Calculated properties

Q: What does r2SCAN meta-GGA give for AuTa5 (#12)?
A: The Ta-site bond length averaged over the 14 nearest neighbours is 3.042 Å.

Task: estimate the r2SCAN meta-GGA result for Mo3Ta2 (#12).
Answer: Ta-site bond length averaged over the 14 nearest neighbours 2.975 Å

Q: What does r2SCAN meta-GGA give for Nb4Ta (#12)?
A: The Ta-site bond length averaged over the 14 nearest neighbours is 3.044 Å.